r2SCAN meta-GGA predicts that a Cr atom occupying an Al lattice site (Cr$_{\mathrm{Al}}$) in β1-Cu$_{3}$Al in Fm-3m (1 in every 8 substituted) has an electronic DOS in a window of about ±0.4 eV centered on the Fermi energy of 0.266 states/eV per atom, a spin polarization near the Fermi level of -0.77 %, a total magnetic moment per cell of 4.032 μB and a largest local magnetic moment (spin contribution) of 3.549 μB.
DFT (PBEsol) predicts that a neutral Cd vacancy (site 2 of 2) in Cd2HgS3 in P63mc (36-atom cell) (remark: doubtful) has a total magnetic moment per cell of 0.441 μB and a largest local magnetic moment (spin contribution) of 0.079 μB.
mBEEF gives the (110) surface of PtAuGa2 in Pmc21 (9.3 Å film) a calculated E$_{g}$ of 0.00 eV.
WC gives a neutral Ga-on-In antisite (site 2 of 2) in In2Ga3N5 in Cm (30-atom cell, from the pure elements) (remark: doubtful: it includes the strain energy of another functional's geometry) an E$_{f}$ of -1.60 eV.
PET-OMat-S (machine-learned potential) gives a Ga substitutional (Ga$_{\mathrm{Co}}$) in alpha-cobalt in P6$_{3}$/mmc (1 in every 36 substituted) a ΔE$_{sub}$ of -0.40 eV.
HISS+SOC predicts that the (11-20) surface of CsO$_{3}$Br in R3m (16.1 Å thick film) has a calculated E$_{g}$ of 6.70 eV.
r2SCAN meta-GGA gives a neutral Ga vacancy in CsGaSe2 in C2/c (32-atom cell, from the pure elements) an E$_{f}$ of 3.90 eV.
MACE-MPA-0 (machine-learned potential) gives a neutral vacant Pt site (Va$_{\mathrm{Pt}}$) (site 4 of 4) in TiPt$_{9}$Cu$_{2}$ in P4/mmm (48-atom cell, μ$_{i}$ = μ$_{i}$(pure element)) an E$_{f}$ of 1.73 eV.
rVV10 gives TiBr$_{2}$I in Cmcm (remark: doubtful) a spin polarization near the Fermi level of 19.23 %.
EAM (force field) predicts that Fe$_{4}$PdPt$_{4}$ in I4/mmm has a bulk modulus B of 220 GPa.
DFT (PBEsol) predicts that In$_{2}$GaAs$_{2}$Sb in Pmm2 has a calculated energy separation between the highest filled and lowest empty states of 0.000 eV.
AM05 gives a S atom occupying an As lattice site (S$_{\mathrm{As}}$) (site 4 of 4) in In$_{6}$AlP$_{3}$As$_{4}$ in Cm (1 in every 12 substituted) an electronic DOS in a window of about ±0.4 eV centered on the Fermi energy of 0.400 states/eV per atom.
r2SCAN meta-GGA gives neutral Ni on the Sb site (Ni$_{\mathrm{Sb}}$) (4-fold site) in Sr$_{2}$Ni$_{4}$SnSb$_{3}$ in P-4m2 (30-atom cell, μ$_{i}$ = μ$_{i}$(pure element)) an E$_{f}$ of 1.62 eV.
r2SCAN meta-GGA predicts that a neutral Sr vacancy in BaSr2Ti3O9 in P4/mmm (30-atom cell) (remark: doubtful: the cell's symmetry or starting geometry may have kept it from a lower structure) has a calculated widest band gap in the vicinity of the Fermi level of 2.002 eV and a calculated energy separation between the highest filled and lowest empty states of 0.000 eV.
r2SCAN meta-GGA predicts that the (010) surface of iron tetraboride (FeB$_{4}$) in Pnnm (7.9 Å thick film) has a total magnetic moment per atom of 0.11 Bohr magnetons per atom.
r2SCAN meta-GGA gives the (110) surface of LaPtAs in I4$_{1}$md (4.5 Å thick film) an electronic DOS in a window of about ±0.2 eV centered on the Fermi energy of 0.537 states/eV per atom.
HSE06 hybrid DFT predicts that a neutral vacant O site (Va$_{\mathrm{O}}$) in Y$_{6}$In$_{2}$NO in Fm-3m (40-atom cell, μ$_{i}$ = μ$_{i}$(pure element)) (remark: doubtful: it includes the strain energy of another functional's geometry) has an E$_{f}$ of 6.68 eV.
PET-OMat-S (machine-learned potential) predicts that HfTiCu in I4mm has a bulk modulus B of 115 GPa.
HISS predicts that the neutral F interstitial (F$_{\mathrm{i}}$) in TaW$_{2}$SnS$_{8}$ in Imm2 (24-atom supercell) (remark: doubtful: the cells may differ in a second way, such as a distortion that only some of them made, so their differences needn't come from the stated change) has an electronic DOS in a window of about ±0.4 eV centered on the Fermi energy of 0.047 states/eV per atom.
DFT (PBEsol) gives Ge substituting for Al (site 1 of 6) in TaNb3Al12 in P2/m (1 in 24) an electronic DOS in a window of about ±0.4 eV centered on the Fermi energy of 0.219 states/eV per atom.
DFT (PBEsol) gives a vanadium atom occupying a Nb lattice site in Zr$_{3}$Ti$_{2}$NbN$_{6}$ in P3m1 (1 in every 4 substituted) (remark: doubtful: the cells may differ in a second way, such as a distortion that only some of them made, so their differences needn't come from the stated change) a ΔE$_{sub}$ of 0.38 eV.
HSE06 hybrid DFT gives the (110) surface of Zr4NbPd3 in P4/mmm (4.8 Å film) a work function φ of 3.84 eV.
PET-OMat-S (machine-learned potential) gives Pb substituting for Al (site 3 of 4) in GaAlP2 in P3m1 (1 in 16) a ΔE$_{sub}$ of 2.32 eV.
vdW-DF3-opt1 predicts that neutral Sn on the Ca site (Sn$_{\mathrm{Ca}}$) in CaLaInSn in F-43m (32-atom cell, μ$_{i}$ = μ$_{i}$(pure element)) (remark: doubtful: it includes the strain energy of another functional's geometry) has an E$_{f}$ of 0.84 eV.
r2SCAN meta-GGA gives a Zn atom occupying a Ga lattice site (Zn$_{\mathrm{Ga}}$) (site 2 of 3) in MgAg$_{2}$Ga$_{5}$ in Pbam (1 in every 20 substituted) an electronic DOS in a window of about ±0.4 eV centered on the Fermi energy of 0.300 states/eV per atom.
HSE06 hybrid DFT gives a neutral vacant O site (Va$_{\mathrm{O}}$) (3-fold site) in YWO$_{4}$ in C2/c (24-atom supercell) (remark: doubtful: the average over energy may be far from the value at the Fermi level itself, and can even change the other way) an electronic DOS in a window of about ±0.4 eV centered on the Fermi energy of 0.103 states/eV per atom.
r2SCAN meta-GGA predicts that a film with its surfaces parallel to the (101) planes of Y$_{3}$Rh$_{2}$Sn (thickness t ≈ 10 Å (ordered-cell indices), Pt substitution at the outermost Rh sites) has a calculated E$_{g}$ of 0.00 eV.
r2SCAN meta-GGA gives In$_{2}$Ga$_{2}$TeSe$_{2}$S in Pm (remark: doubtful: it includes the strain energy of another functional's geometry) an enthalpy of mixing ΔH$_{mix}$ from the Pm end members In$_{4}$TeSe$_{2}$S and Ga$_{4}$TeSe$_{2}$S of 21.51 meV/atom.
r2SCAN meta-GGA gives lutetium niobate (LuNbO$_{4}$) in I4$_{1}$/amd a lowest photon energy hν with α ≥ 10 μm⁻¹ of 5.333 eV, a 589 nm reflectivity of 12.72 %, a n at 589 nm of 2.109, an extinction coefficient at 589 nm of 0.000, a n at 193 nm of 2.359 and an extinction coefficient at 193 nm of 0.806.
r2SCAN meta-GGA predicts that a neutral vacant Hf site (Va$_{\mathrm{Hf}}$) in Hf$_{2}$WTiO$_{8}$ in C2 (36-atom supercell) has a mean outward displacement of first-shell atoms from the defect site of 0.168 Å and a maximum host-atom displacement Δr$_{max}$ of 0.427 Å.
DFT (PBEsol) predicts that Ge4Si9C in Cm has an electronic DOS in a window of about ±0.4 eV centered on the Fermi energy of 0.078 states/eV per atom, a VRH shear modulus G of 61.67 GPa, a VRH Young's modulus of 151.2 GPa, a Poisson's ratio (Voigt–Reuss–Hill average) of 0.226, an empirical Vickers hardness estimate of 9.312 GPa and a longitudinal sound speed in the polycrystalline material of 7.071 km/s.
r2SCAN+rVV10 predicts that the (10-10) surface of Cu$_{2}$FeAlO$_{4}$ in P-3m1 (12.2 Å thick film) has a conduction band minimum below the vacuum level of 4.80 eV.